DFT results

Formula	Space group	Functional	Result
Y2Ni3GaSn4	P-4m2	r²SCAN	theoretical density 7.57 g cm⁻³
ScPdZn	Cmcm	r²SCAN	ρλ product along the least favorable axis 14.0 ×10⁻¹⁶ Ω m²
TaNbIr6	P4/mmm	r²SCAN	R(450 nm) 61 %; R(550 nm) 61 %; R(633 nm) 58 %; R(650 nm) 58 %
AuF4	Fdd2	r2SCAN shifted to the HSE06 gap	theoretical absorption edge offset above E_g 0.11 eV; lowest photon energy with direct absorption coefficient α_dir ≥ 10 μm⁻¹ 2.12 eV; α_direct at λ = 589 nm 6.9 per μm; limiting efficiency of a 0.5-micrometre-thick solar cell based on the direct absorption spectrum 19.6 %
Sc3ZnO	P63/m	r²SCAN	local magnetic moment on Sc 0.16 Bohr magnetons; local magnetic moment on Zn -0.03 Bohr magnetons
CaWO4	I41/a	r²SCAN	mean Bader charge on calcium atoms 1.67 e; mean Bader charge on tungsten atoms 3.00 e; mean Bader charge on oxygen atoms -1.17 e
SrPtCuAs2	P4/nmm	r²SCAN	elastic stiffness constant C11 140 GPa; elastic stiffness constant C12 67.2 GPa; elastic stiffness constant C13 72.4 GPa; elastic stiffness constant C33 151 GPa; elastic stiffness constant C44 46.6 GPa; elastic stiffness constant C66 32.7 GPa
Cu2MoTe4	I-42m	r2SCAN+rVV10	splitting of the top two valence bands 0.00 eV